Simulation summary

B substituting for O in NbO (space group Pm-3m) (1 in 12) was studied in DFT (PBEsol), where its density of states within about 0.4 eV of the Fermi level equals 0.337 states/eV per atom.

Iron substituting for tungsten in NbWC (space group P3m1) (1 in 9) was studied in DFT (PBEsol), where its density of states within about 0.4 eV of the Fermi level equals 0.429 states/eV per atom, its spin polarisation near the Fermi level equals -0.15 %, its net spin moment of the cell equals 1.102 μB and its largest spin moment on one atom equals 1.196 μB.

Chlorine substituting for carbon (next to 6 Zr) in ordered Zr0.75Ti0.25C (space group Pm-3m) (1 in 16) was studied in r2SCAN+rVV10, where its density of states within about 0.4 eV of the Fermi level equals 0.208 states/eV per atom.

Within PW91, strontium substituting for barium in BaHgPb (space group C2/m) (25% Sr) is found to have a density of states within about 0.4 eV of the Fermi level of 0.351 states/eV per atom.

Within DFT (r2SCAN), TiW2CN2 (space group P-6m2) is found to have a density of states within about 0.4 eV of the Fermi level of 0.224 states/eV per atom.

Within DFT (r2SCAN), Sn substituting for Sb (next to 1 Cd and 3 In) in SrInCdSb2 (space group P3m1) (16.7% Sn) is found to have a density of states within about 0.4 eV of the Fermi level of 0.261 states/eV per atom.

Within DFT (PBE), HfNb3Al2C2 (space group P3m1) is found to have a density of states within about 0.4 eV of the Fermi level of 0.360 states/eV per atom.

Germanium substituting for arsenic in rock-salt SnAs (1 in 16) was studied in DFT (r2SCAN), where its density of states within about 0.4 eV of the Fermi level equals 0.350 states/eV per atom.

A neutral Li vacancy (site 2 of 2) in 9R Li (space group R-3m) (48-atom cell) was studied in LAK, where its density of states within about 0.4 eV of the Fermi level equals 0.410 states/eV per atom.

Antimony substituting for tin (site 2 of 4) in ordered Sn0.4Si0.1Ge0.5 (space group Imm2) (5% Sb) was studied in PBE+D3(BJ), where its density of states within about 0.4 eV of the Fermi level equals 0.124 states/eV per atom.

Within DFT (PBEsol), boron on a lattice site in α-Sn (space group Fd-3m) (1 in 32) is found to have a density of states within about 0.4 eV of the Fermi level of 0.117 states/eV per atom.

Within DFT (PBEsol), HfTi2N3 (space group I4/mmm) is found to have a density of states within about 0.4 eV of the Fermi level of 0.369 states/eV per atom.

Within DFT-LDA, AlB2-type TaB2 (space group P6/mmm) is found to have a density of states within about 0.4 eV of the Fermi level of 0.298 states/eV per atom.

Ti2Cd (space group I4/mmm) was studied in DFT (r2SCAN), where its density of states within about 0.4 eV of the Fermi level equals 0.665 states/eV per atom.

La substituting for Sm in SmO (space group Fm-3m) (25% La) was studied in DFT (PBE) (remark: doubtful), where its density of states within about 0.4 eV of the Fermi level equals 1.865 states/eV per atom and its spin polarisation near the Fermi level equals 87.69 %.

Within GFN1-xTB (tight binding), a neutral missing sulfur atom in NbWS2Se2 (space group P-6m2) (24-atom cell) (remark: doubtful: it relaxed to a cell whose proportions differ from the given one's by over 8%) is found to have a density of states within about 0.4 eV of the Fermi level of 0.507 states/eV per atom.

Carbon substituting for boron (9-fold site) in Ta3B4 (space group Immm) (1 in 20) was studied in DFT (PBEsol), where its density of states within about 0.4 eV of the Fermi level equals 0.281 states/eV per atom.

Ca2N (space group R-3m) was studied in MS2, where its density of states within about 0.4 eV of the Fermi level equals 0.297 states/eV per atom.

Within PBE+D3(BJ), neutral antisite tungsten on the tantalum sublattice in TaWS4 (space group P-6m2) (24-atom cell) is found to have a density of states within about 0.4 eV of the Fermi level of 0.271 states/eV per atom.

Neutral boron at an interstitial site in LiPt6Zn (space group P4/mmm) (32-atom cell) was studied in DFT (r2SCAN), where its density of states within about 0.4 eV of the Fermi level equals 0.656 states/eV per atom.

Arsenic substituting for silicon (6-fold site) in NbReSi (space group P31m) (1 in 9) was studied in DFT (PBE), where its density of states within about 0.4 eV of the Fermi level equals 0.512 states/eV per atom.

Within DFT (r2SCAN), HfTa4C5 (space group Immm) is found to have a density of states within about 0.4 eV of the Fermi level of 0.283 states/eV per atom.

A neutral N interstitial in Pt (space group Fm-3m) (27-atom cell) was studied in DFT (PBEsol), where its density of states within about 0.4 eV of the Fermi level equals 1.236 states/eV per atom.

ordered W0.5Mo0.5Ge0.5Si1.5 (space group Pm) was studied in r2SCAN+rVV10, where its density of states within about 0.4 eV of the Fermi level equals 0.120 states/eV per atom.